crystal & space group & system & functional & remark & result \\
\hline
Ba3Sr2Pd & Immm & (100) surface, 8.7 Å film & DFT-r2SCAN & - & mean distance to the nearest neighbour 3.436 Å; distance between the film's outermost nuclei 7.134 Å; shortest distance between two atoms 3.021 Å \\
TaWS2Te2 & P-6m2 & Sb substituting for Te, 1 in 8 & HSE06+D3(BJ) & - & density of states within about 0.4 eV of the Fermi level 0.396 states/eV per atom \\
chalcopyrite CuBSe$_2$ & - & iron replacing copper, 1 in every 8 substituted & DFT-PBEsol & - & substitution energy 1.1 eV \\
V$_5$Ru$_2$Fe & I4/mmm, tetragonal & (100) slab, 6.2 Å thick & HISS & - & work function 4.8 eV \\
EuIn$_4$ & C2/m, monoclinic & (110) slab, 8.8 Å thick & DFT-HSE06 & - & density of states within about 0.2 eV of the Fermi level 0.379 states/eV per atom; spin polarisation near the Fermi level -2.70 %; largest spin moment on one atom 7.033 μB \\
α-As$_2$Te$_3$ & - & cadmium replacing tellurium (site 3 of 3), 1 in every 18 substituted & DFT (LDA) & doubtful: it includes the strain energy of another functional's geometry & substitution energy 0.8 eV \\
YSI & - & Br substituting for S in a sheet, 1 in 12 & SCAN+rVV10 & doubtful: it includes the strain energy of another functional's geometry & substitution energy 1.6 eV \\
TaNb$_4$VC$_3$ & P3m1, trigonal & boron replacing carbon (next to 3 Nb and 3 V), 1 in every 12 substituted & TM & - & density of states within about 0.4 eV of the Fermi level 0.512 states/eV per atom \\
SnGe & P6$_3$/mmc, hexagonal & (10-10) slab, 11.2 Å film with H-terminated surfaces & r²SCAN+SOC & doubtful: it includes the strain energy of another functional's geometry & surface energy relative to the bulk and H2 molecules 0.374 J/m² \\
RbHg2F5 & Immm & - & DFT-HSE06 & - & calculated widest gap near the Fermi level 3.235 eV; calculated gap between filled and empty levels 3.235 eV \\
Ta$_2$Au & Fmmm, orthorhombic & - & OFR2 & - & density of states within about 0.4 eV of the Fermi level 0.650 states/eV per atom \\
TiTaMo$_2$ & Cmcm, orthorhombic & (001) slab, 4.5 Å thick & HSE12 & - & density of states within about 0.2 eV of the Fermi level 0.963 states/eV per atom \\
NpS & Pm-3m, cubic & neutral sulfur vacancy, 32-atom supercell, Np-rich conditions & DFT (LDA) & doubtful: it includes the strain energy of another functional's geometry & defect formation energy 2.4 eV \\
YScCr$_2$O$_8$ & I-4m2, tetragonal & - & DFT-HSE06 & - & largest spin moment on one atom 0.862 μB \\
Be$_6$Hg$_2$Mg$_3$ZnTe$_{12}$ & Cm, monoclinic & - & DFT-PBEsol & - & energy of formation -0.4 eV per atom \\
MnPt$_2$Sn$_4$ & R-3m, rhombohedral & (10-11) slab, 11.1 Å thick & DFT-PBEsol & doubtful & spin polarisation near the Fermi level -21.14 % \\
GaSn2As & I-42d & - & BEEF-vdW & - & density of states within about 0.4 eV of the Fermi level 0.125 states/eV per atom \\
YSb$_4$Te$_7$ & P-3m1, trigonal & bismuth replacing antimony (3-fold site), 1 in every 12 substituted & PET-OMat-S (machine-learned potential) & doubtful: it includes the strain energy of another functional's geometry & substitution energy -0.2 eV \\
Sc$_2$Rh$_6$B & Fm-3m, cubic & (111) slab, 9.1 Å thick & HSEsol & doubtful: it includes the strain energy of another functional's geometry & surface energy 2.4 J/m² \\
TiZn2Cu4GeS8 & Pm, #6 & - & WC & doubtful & hole mass (harmonic mean over directions) 0.976 m_e \\
Y2TaPt4Ge3 & C222 & In substituting for Ge (5-fold site), 1 in 9 & mBEEF & doubtful: it includes the strain energy of another functional's geometry & substitution energy 1.1 eV \\
β-GaS & - & zinc replacing sulfur, 1 in every 16 substituted & DFT-r2SCAN & doubtful: it includes the strain energy of another functional's geometry & substitution energy 3.9 eV \\
SnGe$_7$C$_2$ & I-4m2, tetragonal & neutral germanium on the carbon site, 50-atom host supercell & DFT-HSE06 & - & density of states within about 0.4 eV of the Fermi level 0.143 states/eV per atom \\
Cs$_2$Ni$_3$S$_4$ & Fmmm, orthorhombic & (110) slab, 10.1 Å thick & DFT-r2SCAN & doubtful: the gap is so narrow that the bands may be crossed or inverted & calculated band gap 0.1 eV \\
InAl$_3$N$_4$ & P2$_1$, monoclinic & carbon replacing nitrogen (site 1 of 4), 1 in every 16 substituted & r²SCAN+D3(BJ) & - & calculated widest gap near the Fermi level 1.840 eV; calculated gap between filled and empty levels 0.859 eV \\
Na$_2$Ga$_2$SSe$_3$ & C2, monoclinic & neutral sodium vacancy, 48-atom cell, chemical potentials of the pure elements & DFT-HSE06 & doubtful: it includes the strain energy of another functional's geometry & defect formation energy 3.6 eV \\
Ga5N2PAs2 & R3m & (11-20) surface, 3.6 Å film & WC & doubtful: it includes the strain energy of another functional's geometry & surface energy 0.3 J/m² \\
HfZrTi2Te6 & Pm & - & PET-OMat-S (machine-learned potential) & - & volume 27 Å³ per atom \\
CuCNSe & R3m, rhombohedral & - & DFT-r2SCAN & - & volume 20 Å³ per atom \\
InSnSe$_3$ & P-1, triclinic & (001) slab, 7.2 Å thick & optPBE-vdW & doubtful: it includes the strain energy of another functional's geometry & surface energy 0.2 J/m² \\
La$_2$Pd$_4$AuSb$_3$ & P-4m2, tetragonal & - & WC & - & density of states within about 0.4 eV of the Fermi level 0.459 states/eV per atom \\
Zr2Au2AlGa & P-4m2 & - & DD-r²SCANH & - & calculated band gap 1.0 eV \\